{"formula": "Al2GaZr", "sg": "#139", "xc": "PET-OMat-S (machine-learned potential)", "V/N [Å3/atom]": 18}